orthorhombic MgS6Zn5 (No. 25) by GGA-PBEsol => harmonic mean of the directional hole effective masses 0.401 m_0, modulus of rigidity (Hill average) 30.24 GPa, modulus of elasticity (Hill average) 79.94 GPa, Poisson's ratio from the Hill-averaged bulk and shear moduli 0.322, longitudinal sound velocity vl (polycrystalline) 5.495 km/s
trigonal ordered W0.5Mo0.5N (No. 164), +0.8% biaxial strain in the (0001) plane by GGA-PBEsol => electronic density of states near the Fermi level (within about 0.2 eV) 0.434 states/eV per atom, average vF 7.372 10⁵ m/s, E_strain 2.800 meV atom⁻¹, average of the two in-plane principal stresses (tension taken as positive) 5.462 GPa
Heusler InNi2Ti, +1.5% biaxial strain in the (001) plane by MACE-MPA-0 (machine-learned potential) => average volume per atom 14.5 Å³ per atom
Cd4Pb2S5Te (P3m1) by GGA-PBE => effective mass of electrons 0.26 m_0
PdIrSi (P-62m) by GGA-PBE => electronic density of states near the Fermi level (within about 0.2 eV) 0.640 states/eV per atom
trigonal ordered Si0.5Ge0.5 (No. 156) by GFN1-xTB (tight binding) => modulus of rigidity (Hill average) 37.80 GPa, modulus of elasticity (Hill average) 97.47 GPa, stiffness matrix element C11 134.6 GPa, stiffness matrix element C12 54.49 GPa, stiffness matrix element C13 40.83 GPa
Nd2FeO4 (I4/mmm) by SevenNet-0 (machine-learned potential) => stiffness matrix element C44 30.95 GPa, Poisson's ratio from the Hill-averaged bulk and shear moduli 0.335, longitudinal sound velocity vl (polycrystalline) 5.578 km/s, aggregate shear-wave velocity VS 2.780 km/s, θD from the mean sound velocity 381.6 K
trigonal ordered Si0.5Ge0.25Sn0.25 (No. 156), -3% biaxial strain in the (0001) plane by r²SCAN => electronic density of states near the Fermi level (within about 0.2 eV) 0.233 states/eV per atom, E_strain 16.95 meV atom⁻¹, average of the two in-plane principal stresses (tension taken as positive) -3.934 GPa
monoclinic ordered InSe0.5S0.5 (No. 6), -2.4% biaxial strain in the (001) plane by HSE06@PBE => computed band gap Eg 1.62 eV
WIrO4 (P-6m2) by PBE+D3(BJ) => average volume per atom 11.9 Å³ per atom
tetragonal CdCl2F2Na2 (No. 123) by PET-MAD-S 1.6+D3(BJ) (machine-learned potential) => average volume per atom 23.3 Å³ per atom
hexagonal Co12La2P7 (No. 174) by GGA-PBE => largest atomic spin magnetic moment 0.840 Bohr magnetons
trigonal C2MoSi (No. 156) by GGA-PBE => electronic density of states near the Fermi level (within about 0.2 eV) 0.437 states/eV per atom
orthorhombic AsCa3Sb (No. 25), -1% biaxial strain in the (001) plane by GGA-PBE => softest optical mode frequency at q = 0 (negative if unstable) 67.17 1/cm
Ga8P3As5 (Amm2) by GGA-PBEsol => ΔEf -0.34 eV per atom
Sr2HfSnO6 (P4/mcc) by GGA-PBEsol => D_calc 7.049 g/cm³, mean nearest-neighbor separation 2.165 Å, a 5.690 Å, cell length c 8.271 Å